Simulation summary

[SCAN+rVV10] In2AlAs2Sb (I-4m2), (100) surface, 4.3 Å film: VBM depth below vacuum = 4.89 eV
[HSE06] monoclinic GeHfO8Ti2 (Cm, no. 8), bismuth substituting for titanium (Bi_Ti) (5-fold site), 1 in 6: lattice constant a = 12.33 Å, length of lattice vector b = 3.820 Å, cell parameter along the c axis = 6.690 Å, mean dopant-site bond length (CN = 5) = 2.154 Å, atomic volume change ΔΩ/Ω0 = 3.440 %
[PBEsol] CaMgAg5 (I-4m2), (100) surface, 3.5 Å film: E_surf = 1.10 J m⁻²
[PBEsol] RhNiSi4 (R-3m), (11-20) surface, 5.8 Å film: E_surf = 1.55 J m⁻²
[PBEsol+SOC] PuAl2 (Fd-3m), neutral Al vacancy, 24-atom cell (remark: doubtful): total spin moment per cell = 0.015 μ_B, highest spin magnetic moment among all atomic sites = 4.331 μ_B, largest absolute orbital contribution to an atom's magnetic moment = 2.285 μ_B
[HSE12s] (010) monoclinic FLaO3Se surface (P21/m, no. 11), 11.1 Å film (remark: doubtful: the cells may differ in a second way, such as a distortion that only some of them made, so their differences needn't come from the stated change): electron affinity (EA) = 1.76 eV
[PBEsol+D3(BJ)] (11-20) rhombohedral ordered Mg0.25Hg0.75Te surface (R3m, no. 160), 9.2 Å film (remark: doubtful: it includes the strain energy of another functional's geometry): E_surf = 0.51 J m⁻²
[MACE-MPA-0 (machine-learned potential)] monoclinic GdNbO6Sr2 (P21/c, no. 14): G_Hill = 62.90 GPa, E_VRH = 162.0 GPa, VRH Poisson's ratio = 0.288
[SevenNet-l3i5 (machine-learned potential)] trigonal O6SrTeZr (P312, no. 149), neutral lithium at an interstitial site (Li_i), 27-atom cell, from the pure elements: defect formation enthalpy ΔHf = -1.55 eV
[r2SCAN+rVV10] (110) monoclinic Mn2O7Ta2 surface (C2/m, no. 12), 10.5 Å film (remark: not the ground state): electron affinity (EA) = 3.32 eV
[r2SCAN+D4] (001) monoclinic Ag2O3S surface (P21/c, no. 14), 4.7 Å film: E_surf = 0.49 J m⁻²
[HSE12] cubic O6Ra2SnZr (Fm-3m, no. 225), neutral radium on the zirconium site (Ra_Zr), 40-atom cell: calculated widest DOS gap near the Fermi level EF = 4.228 eV, total spin moment per cell = 2 μ_B, highest spin magnetic moment among all atomic sites = 0.431 μ_B